Calculated properties

r²SCAN gives tetragonal Ba2Pt4GeSb3 (P-4m2, tetragonal) a DOS at E_F with SOC of 0.47 per eV per atom.
r²SCAN predicts that tetragonal Ti4SnSb2 (I-42d, tetragonal) has a 3d-projected electron count per Ti site in the occupied bands of 3.0, an occupied Ti 3d band center relative to the Fermi level of -1.75 eV, a 5s-projected electron count per Sn site in the occupied bands of 1.4, an occupied Sn 5s band center relative to the Fermi level of -8.10 eV, a 5p-projected electron count per Sn site in the occupied bands of 3.2 and an occupied Sn 5p band center relative to the Fermi level of -2.86 eV.
r²SCAN predicts that monoclinic LaPd2F8 (C2/m, monoclinic) has a m_e* along b of 40 m₀ and an effective mass m_n* for electrons 18° away from [10−1] of 46 m₀.
r²SCAN gives Cu3V2O8 (P21/c) a ⟨V_Bader⟩(Cu) of 9.5 Å³, a ⟨V_Bader⟩(V) of 7.5 Å³ and a ⟨V_Bader⟩(O) of 13.2 Å³.
r2SCAN+U+rVV10 predicts that monoclinic K3Cu2NiBr9 (C2/m, monoclinic) has a 3p-projected electron count per K site in the occupied bands of 6.0, a VBM-referenced center of mass of the occupied K 3p partial DOS of -12.41 eV, a 3d-projected electron count per Cu site in the occupied bands of 9.6, a VBM-referenced center of mass of the occupied Cu 3d partial DOS of -3.20 eV, a 3d-projected electron count per Ni site in the occupied bands of 8.3 and a VBM-referenced center of mass of the occupied Ni 3d partial DOS of -3.75 eV.
r²SCAN predicts that orthorhombic Ti6AlC4 (Cmcm, orthorhombic) has a ρ × λ (worst axis) of 24.4 ×10⁻¹⁶ Ω m².
HSE gives monoclinic Rb2PmUTe4 (P2/m, monoclinic) (remark: 4f levels left out) a calculated min. direct gap of 1.06 eV.
r²SCAN predicts that orthorhombic MgIrP (Pnma, orthorhombic) has a g(E_F) of 0.26 per eV per atom.
r2SCAN+rVV10 predicts that La2Sn3Bi3 (Pmmm) has a Drude plasma energy ħΩ_p of 6.34 eV, an rms Fermi velocity ⟨v_F²⟩^(1/2) of 8.10 ×10⁵ m/s, a ρ·λ of 10.7 ×10⁻¹⁶ Ω m², an ω_p,min of 5.69 eV, a maximum Drude plasma frequency of 6.88 eV and a ρλ product along the best axis of 9.37 ×10⁻¹⁶ Ω m².
r²SCAN gives cubic Sc3SnN (Pm-3m, cubic) an absorption cross section per unit volume of a small sphere in water from 400 to 700 nm of 16 μm²/μm³ and an absorption cross section per unit volume of a small sphere in water from 700 to 1350 nm of 6.3 μm²/μm³.
r²SCAN gives orthorhombic SrLaON (Pbcm, orthorhombic) an electric field gradient V_zz at Sr of 1.44 ×10²¹ V/m², an EFG asymmetry parameter η at the Sr site of 0.39, a magnitude of the Sr quadrupole coupling constant of 10.6 MHz, a maximum strontium nuclear quadrupole resonance (NQR) frequency of 1.75 MHz, an electric field gradient V_zz at La of -5.96 ×10²¹ V/m² and an EFG asymmetry parameter η at the La site of 0.29.
r²SCAN predicts that orthorhombic Sr3Pd5Al6 (Pmmn, orthorhombic) has a mean Bader effective charge Q_B of Sr of 1.37 e, a mean Bader effective charge Q_B of Pd of -2.29 e and a mean Bader effective charge Q_B of Al of 1.23 e.